DFT results

DFT (r2SCAN) run on chalcopyrite BeSiAs2 (space group I-42d) finished: formation energy = -0.3 eV per atom
hybrid DFT (HSE06) run on ZnSnF6 (space group #148) finished: calculated least direct gap = 6.37 eV
DFT (r2SCAN) run on cubic Li2S, gap: HSE06, wavelength: 589, thickness: 500 finished: calculated Kane energy of the transition across the least direct gap = 9.73 eV
DFT (r2SCAN) run on BaHI (space group #129) finished: electronic permittivity = 4.15, lowest optical vibration at Γ = 63 cm⁻¹, highest vibration at Γ, with the longitudinal shift = 901 cm⁻¹